First-principles data

AuLaSb₂ in #129, at the r2SCAN equilibrium geometry by LAK + Boltzmann transport with a constant relaxation time (remark: the same calculation in r2SCAN missed its lab check on Hall coefficients for a constant mean free path; without dispersion, so weakly bound layers or chains may lie too far apart; the mean Hall coefficient's sign depends on the scattering that is assumed; so anisotropic that a polycrystal's value can lie far from the mean) -> normal Hall coefficient at 295 K (low field along a, negative for n-type conduction) -11.9 ×10⁻¹⁰ m³/C, normal Hall coefficient at 295 K in a weak magnetic field parallel to c (negative for n-type conduction) 0.938 ×10⁻¹⁰ m³/C, direction-averaged ordinary low-field Hall coefficient RH at 295 K (negative for electrons) -7.64 ×10⁻¹⁰ m³/C
Ir₃Y₅ in #193, at the r2SCAN equilibrium geometry by HSE06 + Boltzmann transport with a constant mean free path (remark: the same calculation in r2SCAN missed its lab check; the structure isn't fully relaxed; the mean Hall coefficient's sign depends on the scattering that is assumed) -> normal Hall coefficient at 295 K (low field along a, negative for n-type conduction) -5.66 ×10⁻¹⁰ m³/C, normal Hall coefficient at 295 K in a weak magnetic field parallel to c (negative for n-type conduction) 1.87 ×10⁻¹⁰ m³/C, direction-averaged ordinary low-field Hall coefficient RH at 295 K (negative for electrons) -3.15 ×10⁻¹⁰ m³/C
γ-ZrH by r2SCAN + Boltzmann transport with electron-phonon scattering (remark: this method missed its lab check on Hall coefficients for a constant mean free path; so anisotropic that a polycrystal's value can lie far from the mean) -> normal Hall coefficient at 295 K (low field along a, negative for n-type conduction) 0.475 ×10⁻¹⁰ m³/C, normal Hall coefficient at 295 K in a weak magnetic field parallel to c (negative for n-type conduction) 2.22 ×10⁻¹⁰ m³/C, direction-averaged ordinary low-field Hall coefficient RH at 295 K (negative for electrons) 1.06 ×10⁻¹⁰ m³/C, phonon-limited Hall mobility at 295 K from direction-averaged transport coefficients 4.3 cm2/V·s
LiPdGa2 in Fm-3m, r2SCAN structure by HSE06 + Boltzmann transport with a constant mean free path (remark: the same calculation in r2SCAN missed its lab check) -> 295 K ordinary Hall coeff. (low field, − for electrons, + for holes) 1.69 ×10⁻¹⁰ m³/C
Nb₅Ge₃B in #193, at the r2SCAN equilibrium geometry by r2SCAN + Boltzmann transport with a constant relaxation time (remark: this method missed its lab check on Hall coefficients for a constant mean free path; a component's sign depends on the scattering that is assumed) -> normal Hall coefficient at 295 K (low field along a, negative for n-type conduction) -5.16 ×10⁻¹⁰ m³/C, normal Hall coefficient at 295 K in a weak magnetic field parallel to c (negative for n-type conduction) -0.995 ×10⁻¹⁰ m³/C, direction-averaged ordinary low-field Hall coefficient RH at 295 K (negative for electrons) -3.77 ×10⁻¹⁰ m³/C
Cu3Au-type Ir₃Sc, at the r2SCAN equilibrium geometry by HSE06 + Boltzmann transport with a constant relaxation time (remark: the same calculation in r2SCAN missed its lab check on Hall coefficients for a constant mean free path) -> 295 K ordinary Hall coeff. (low field, − for electrons, + for holes) 1.49 ×10⁻¹⁰ m³/C
antiperovskite InLa₃C, at the r2SCAN equilibrium geometry by r2SCAN + Boltzmann transport with a constant mean free path (remark: this method missed its lab check; the bands' parts of the mean Hall coefficient nearly cancel, so unequal scattering could change even its sign) -> 295 K ordinary Hall coeff. (low field, − for electrons, + for holes) 5.72 ×10⁻¹⁰ m³/C
Ga₂InAu₂ in #194, at the r2SCAN equilibrium geometry by LAK + Boltzmann transport with a constant relaxation time (remark: the same calculation in r2SCAN missed its lab check on Hall coefficients for a constant mean free path) -> normal Hall coefficient at 295 K (low field along a, negative for n-type conduction) 0.404 ×10⁻¹⁰ m³/C, normal Hall coefficient at 295 K in a weak magnetic field parallel to c (negative for n-type conduction) 1.85 ×10⁻¹⁰ m³/C, direction-averaged ordinary low-field Hall coefficient RH at 295 K (negative for electrons) 0.886 ×10⁻¹⁰ m³/C
IrCuB in Fdd2, r2SCAN structure, axes c < a < b by r2SCAN + Boltzmann transport with a constant mean free path (remark: this method missed its lab check; the bands' parts of the mean Hall coefficient nearly cancel, so unequal scattering could change even its sign) -> normal Hall coefficient at 295 K (low field along a, negative for n-type conduction) 1.65 ×10⁻¹⁰ m³/C, ordinary Hall coefficient for B ∥ b and ωcτ ≪ 1 at 295 K (RH < 0 for electrons) -2.22 ×10⁻¹⁰ m³/C, normal Hall coefficient at 295 K in a weak magnetic field parallel to c (negative for n-type conduction) 8.38 ×10⁻¹⁰ m³/C, direction-averaged ordinary low-field Hall coefficient RH at 295 K (negative for electrons) 2.60 ×10⁻¹⁰ m³/C
Os₂B₃ in #194, at the r2SCAN equilibrium geometry by HSE06 + Boltzmann transport with a constant mean free path (remark: the same calculation in r2SCAN missed its lab check) -> normal Hall coefficient at 295 K (low field along a, negative for n-type conduction) 5.30 ×10⁻¹⁰ m³/C, normal Hall coefficient at 295 K in a weak magnetic field parallel to c (negative for n-type conduction) -1.91 ×10⁻¹⁰ m³/C, direction-averaged ordinary low-field Hall coefficient RH at 295 K (negative for electrons) 2.90 ×10⁻¹⁰ m³/C
HfNi3 in P63/mmc, r2SCAN structure by HSE06 + Boltzmann transport with a constant mean free path (remark: the same calculation in r2SCAN missed its lab check; the mean Hall coefficient's sign depends on the scattering that is assumed; so anisotropic that a polycrystal's value can lie far from the mean) -> normal Hall coefficient at 295 K (low field along a, negative for n-type conduction) -5.60 ×10⁻¹⁰ m³/C, normal Hall coefficient at 295 K in a weak magnetic field parallel to c (negative for n-type conduction) 9.62 ×10⁻¹⁰ m³/C, direction-averaged ordinary low-field Hall coefficient RH at 295 K (negative for electrons) -0.527 ×10⁻¹⁰ m³/C
YB₆ in #221, at the r2SCAN equilibrium geometry by HSE06 + Boltzmann transport with a constant relaxation time (remark: the same calculation in r2SCAN missed its lab check on Hall coefficients for a constant mean free path) -> 295 K ordinary Hall coeff. (low field, − for electrons, + for holes) -3.68 ×10⁻¹⁰ m³/C
BaCu2Ga in R-3m, r2SCAN structure by PBEsol + Boltzmann transport with a constant relaxation time (remark: the same calculation in r2SCAN missed its lab check on Hall coefficients for a constant mean free path; so anisotropic that a polycrystal's value can lie far from the mean) -> normal Hall coefficient at 295 K (low field along a, negative for n-type conduction) 0.301 ×10⁻¹⁰ m³/C, normal Hall coefficient at 295 K in a weak magnetic field parallel to c (negative for n-type conduction) 2.19 ×10⁻¹⁰ m³/C, direction-averaged ordinary low-field Hall coefficient RH at 295 K (negative for electrons) 0.932 ×10⁻¹⁰ m³/C
Rh2B in Pnma, r2SCAN structure, axes b < a < c by LAK + Boltzmann transport with a constant mean free path (remark: the same calculation in r2SCAN missed its lab check; a component's sign depends on the scattering that is assumed) -> normal Hall coefficient at 295 K (low field along a, negative for n-type conduction) 0.341 ×10⁻¹⁰ m³/C, ordinary Hall coefficient for B ∥ b and ωcτ ≪ 1 at 295 K (RH < 0 for electrons) -2.58 ×10⁻¹⁰ m³/C, normal Hall coefficient at 295 K in a weak magnetic field parallel to c (negative for n-type conduction) 0.799 ×10⁻¹⁰ m³/C, direction-averaged ordinary low-field Hall coefficient RH at 295 K (negative for electrons) -0.479 ×10⁻¹⁰ m³/C
Ga₂RuLi in #225, at the r2SCAN equilibrium geometry by PBEsol + Boltzmann transport with a constant relaxation time (remark: the same calculation in r2SCAN missed its lab check on Hall coefficients for a constant mean free path; the mean Hall coefficient's sign depends on the scattering that is assumed) -> 295 K ordinary Hall coeff. (low field, − for electrons, + for holes) 0.407 ×10⁻¹⁰ m³/C
cubic NiAs₂, at the r2SCAN equilibrium geometry by r2SCAN+SOC + Boltzmann transport with a constant mean free path (remark: the same calculation in r2SCAN missed its lab check) -> 295 K ordinary Hall coeff. (low field, − for electrons, + for holes) 17.3 ×10⁻¹⁰ m³/C